Task: estimate the r2SCAN result for Ge4 Ir1 in Ccce, no. 68.
Answer: electric field gradient V_zz at Ir 16.6 ×10²¹ V/m², η_Q(Ir) 0.38, unsigned quadrupole coupling constant (QCC) of Ir 328 MHz and highest ν_NQR(Ir) 168 MHz

Q: What does r2SCAN give for the 197Au Mössbauer spectrum of Au1 Co1 Se2 in P21/m, no. 11?
A: The gold quadrupole splitting Δ is -4.22 mm/s, the electric field gradient V_zz at Au is -39.8 ×10²¹ V/m² and the η_Q(Au) is 0.02.

Q: What does r²SCAN+rVV10 give for Ga1 Sb1 Sr3 in C2/m, no. 12?
A: The DOS(E_F) is 0.23 per eV per atom and the Sommerfeld constant without mass enhancement is 2.70 mJ/(mol K²).

Task: estimate the r²SCAN + spin-orbit coupling result for Rh2Pd3Pt2 in C2/m.
Answer: μ_orb of Rh (spins ∥ b) 0.081 Bohr magnetons, μ_orb of Pt (spins ∥ b) 0.128 Bohr magnetons, local orbital moment on Rh with [1 0 0.86] as the spin quantisation axis 0.061 Bohr magnetons and local orbital moment on Pt with [1 0 0.86] as the spin quantisation axis 0.146 Bohr magnetons

Task: estimate the r2SCAN result for Eu5 O12 Re2 in C2/m, no. 12.
Answer: Eu 5d PDOS at E_F (states/eV/Eu atom) 0.038, Eu 4f PDOS at E_F (states/eV/Eu atom) 2.36, Re 5d PDOS at E_F (states/eV/Re atom) 0.18 and O 2p PDOS at E_F (states/eV/O atom) 0.063

Q: What does r²SCAN+U give for In1 Ni2 O4 in Fd-3m, no. 227?
A: The real part ε_1 of the complex permittivity for 633 nm light is -0.64 and the imaginary part of the dielectric function at 633 nm is 1.1.

Task: estimate the r2SCAN result for Mg3Pt2 in Immm.
Answer: electric field gradient V_zz at Pt -38.7 ×10²¹ V/m² and η_Q(Pt) 0.09

Task: estimate the r²SCAN with HSE06 band edges result for Co at the Mg position (Co_Mg) in wolframite-type magnesium molybdate (in the growth environment that most promotes this defect) (remark: further charges may be stable).
Answer: defect formation energy of the 0 charge state for E_F at the valence band edge 0.02 eV

Task: estimate the r²SCAN+rVV10 with HSE06 band edges result for the Bi self-interstitial (Bi_i) in thallium bismuth disulfide in R-3m, no. 166 (remark: further charges may be stable).
Answer: trap level E_t − E_v (+3/+1) 0.25 eV and trap depth E_c − E_t (+3/+1) 0.59 eV

Q: What does r2SCAN give for AgCuHgGeS4 in I-4?
A: The unsigned quadrupole coupling constant (QCC) of Ge is 1.62 MHz and the highest ν_NQR(Ge) is 0.270 MHz.

Q: What does HSE06 give for Cr at the W position (Cr_W) in a-O75W25 (remark: this method failed its lab check; a learned potential made the glass; the carrier often lies away from the defect)?
A: The standard deviation of the (-3/-4) charge transition level above the VBM across sites is 0.26 eV.

Q: What does r²SCAN with HSE06 band edges give for Si at the vanadium position (Si_V) in Cu1 Mg1 O4 V1 in Cmcm, no. 63 (in the growth environment that most promotes this defect)?
A: The E_form (E_F at midgap) is 0.51 eV.

Task: estimate the r²SCAN shifted to the HSE06 gap result for barium ruthenium trioxide in P3m1, no. 156.
Answer: coefficient of direct absorption for 589 nm light 36 per μm

Q: What does r2SCAN give for Sc2RhGe2 in P4/mbm?
A: The universal anisotropy index A^U is 3.6.

Q: What does r²SCAN with HSE06 band edges give for Mn at the Ca position (Mn_Ca) in calcium chromate(VI) in I41/amd, no. 141?
A: The zero-phonon line for hole capture in charge state 0 is 1.98 eV.

Task: estimate the r²SCAN + spin-orbit coupling result for Fe3 Ni1 P4 in Pm, no. 6.
Answer: μ_orb of Ni (spins ∥ b) 0.000 Bohr magnetons and local orbital moment on Ni with [−0.04 0 1] as the spin quantisation axis 0.003 Bohr magnetons